Within LAK on r²SCAN geometries, an In atom (neighbours O at 1.99, 2.20, 2.21 and 2.59 Å; H at 2.07 Å; nearest metal Ga at 3.02 Å; 1.75 Å from the defect) with the most spin in its sphere at an O vacancy holding one H (charge 0; as H on metal; the missing O was bonded to 2 In and 2 Ga; nearest metals In at 1.8 Å, Ga at 2.1 Å, In at 2.5 Å, Ga at 2.9 Å and In at 3.0 Å) in In-Ga-O in the amorphous phase (In:Ga at. ratio 2:1) (remark: not checked against measurements; a learned potential made the glass; it may ionize in a larger cell; the isotropic part lacks core polarization; this form is never the stable one in HSE06) is found to have an isotropic hyperfine parameter a for In-115 of 3169 MHz, a weakest principal hyperfine coupling to the indium-115 nucleus of 3085 MHz, an intermediate-magnitude principal value of the ¹¹⁵In hyperfine tensor of 3088 MHz and a ¹¹⁵In hyperfine interaction along the principal axis of strongest coupling of 3333 MHz.

Within LAK on r²SCAN geometries, an In atom (neighbours O at 2.10, 2.11, 2.14, 2.19, 2.24 and 2.34 Å; nearest metal Ga at 2.94 Å; 8.13 Å from the defect) at an O vacancy holding one H (charge 0; as H on metal; the missing O was bonded to 2 Ga and 2 Zn; nearest metals Zn at 1.7 Å, Zn at 2.0 Å, Ga at 2.2 Å, Ga at 2.4 Å and Zn at 3.4 Å) in amorphous-phase InGaZnO₄ (remark: not checked against measurements; a learned potential made the glass; the isotropic part lacks core polarization; this form is never the stable one in HSE06) is found to have an isotropic hyperfine parameter a for In-115 of 57.4 MHz, a weakest principal hyperfine coupling to the indium-115 nucleus of 55.0 MHz, an intermediate-magnitude principal value of the ¹¹⁵In hyperfine tensor of 55.1 MHz and a ¹¹⁵In hyperfine interaction along the principal axis of strongest coupling of 62.2 MHz.

An In atom (neighbours O at 2.06, 2.10, 2.14, 2.18 and 2.28 Å; nearest metal Ga at 3.06 Å; 3.8 Å from the defect) at an O vacancy holding one H (charge 0; as H on metal; the missing O was bonded to 4 In; nearest metals In at 2.0 Å, In at 2.3 Å, In at 2.4 Å, Ga at 3.4 Å and Ga at 3.6 Å) in In-Ga-O in the amorphous phase (In:Ga at. ratio 1:2) was studied in r²SCAN (remark: not checked against measurements; a learned potential made the glass; it may ionize in a larger cell; this method's Ga and In couplings were 30 to 70% too small in two measured radicals; the isotropic part lacks core polarization; this form is never the stable one in HSE06), where its isotropic hyperfine parameter a for In-115 equals 365 MHz, its weakest principal hyperfine coupling to the indium-115 nucleus equals 364 MHz, its intermediate-magnitude principal value of the ¹¹⁵In hyperfine tensor equals 364 MHz and its ¹¹⁵In hyperfine interaction along the principal axis of strongest coupling equals 366 MHz.